Simulation summary

1. FrCrSe2 in R3m, (11-20) surface, 7.7 Å film: revTPSS maximum local spin moment 3.223 μB
2. Hf₂CSe MAX phase, (112̄0) slab, 6.8 Å thick layer: rev-vdW-DF2 density of states within about 0.2 eV of the Fermi energy 0.648 states/eV per atom
3. beta-TaNO, (100) slab, 14.7 Å thick layer: SevenNet-l3i5 (machine-learned potential) surface energy per unit area 1.24 J/m^2
4. Al₃In₂Sc₂N₇ in R3̄m: r2SCAN ΔH_f -1.12 eV per atom
5. InSe₂ in C2/m, nanosheet, N = 2 layers: rVV10 E_vac − E_VBM 5.64 eV
6. Al₂Se₃ in P3m1, nanosheet, 1 monolayer: r2SCAN+rVV10 (remark: doubtful) electron affinity (EA) 5.07 eV
7. Ir₃Y₅ in P6₃/mcm, Hf_{Y} defect (14-fold site), 1-in-20 replacement: HSE06 substitution energy -0.04 eV
8. VTi₃HfN₅ in Cm, Va_{Ti}[0] defect (site 2 of 3), periodic cell with 30 atoms: HSE06 (remark: doubtful: the cells may be in different spin or electronic states, so their differences needn't come from the stated change) density of states within about 0.4 eV of the Fermi energy 0.115 states/eV per atom, total magnetic moment per cell 4.002 μB
9. Cs2Mg2KTlTe4 in Cm: HSE06 ΔH_f -1.01 eV per atom
10. Cu₂GeS₃ in Imm2, Pb_{Ge} defect, 1-in-5 replacement: vdW-DF2 (remark: doubtful: it includes the strain energy of another functional's geometry) substitution energy 0.21 eV
11. Cu3Au-type Ir₃Ta: rMS-RPBEl density of states within about 0.4 eV of the Fermi energy 0.397 states/eV per atom
12. In₂Co₃O₈ in C2/m: HSE12 (remark: doubtful) calculated band-gap energy 1.13 eV
13. Ge₄SiC in I4̄m2, Ga_{Ge} defect (next to 2 C and 2 Ge), 1-in-20 replacement: LDA density of states within about 0.4 eV of the Fermi energy 0.126 states/eV per atom
14. MoTaSe₄ in Pm, nanosheet, N = 3 layers: rVV10 density of states within about 0.2 eV of the Fermi energy 0.602 states/eV per atom
15. CaY2Te3 in P-3m1, (11-20) surface, 6.5 Å film: HSE06 (remark: doubtful: it includes the strain energy of another functional's geometry) surface energy per unit area 0.71 J/m^2
16. Co₅Si₃ in P6₃/mcm, Va_{Co}[0] defect (15-fold site), periodic cell with 32 atoms: LDA density of states within about 0.4 eV of the Fermi energy 1.010 states/eV per atom, spin polarization near the Fermi level -24.33 %, total magnetic moment per cell 6.896 μB, maximum local spin moment 0.589 μB
17. Pd₃Mg₄ in R3̄, Ag_{Pd} defect, 1-in-12 replacement: HSE06 substitution energy 1.27 eV
18. Bi₂SnBa₂ in Immm: r2SCAN+D3(BJ) calculated band-gap energy 0.00 eV
19. Al₂In₃PAs₄ in Imm2, (100) slab, 8.3 Å thick layer: PBEsol calculated minimum direct energy gap 1.199 eV
20. θ-CuGa2 in P4/mmm, (001) surface, 5.8 Å film: r2SCAN surface energy per unit area 1.04 J/m^2
21. FeSc₂S₄ in I4₁/amd: HSEsol maximum local spin moment 3.458 μB
22. CsHg in P-1: PBEsol density of states within about 0.4 eV of the Fermi energy 0.703 states/eV per atom
23. ZnRh₂Ir in I4/mmm, (100) slab, 7.6 Å thick layer: PBEsol density of states within about 0.2 eV of the Fermi energy 1.127 states/eV per atom
24. ZnAgAu₂ in P4/mmm, (110) slab, 4.2 Å thick layer: PBEsol (remark: doubtful) density of states within about 0.2 eV of the Fermi energy 0.232 states/eV per atom